Simulation summary

compound, space group, experiment, functional, result
YScSi, I4/mmm, -, revTPSS, density ρ 3.98 g/cm^3; density of states at the Fermi energy 1.24 per eV per atom
LiBH4 (lithium tetrahydroborate), P-42_1m, "LiBH4 (Pnma): formation enthalpy = -200 kJ/mol, or -0.345 eV/atom", r²SCAN, formation enthalpy -0.35 eV atom⁻¹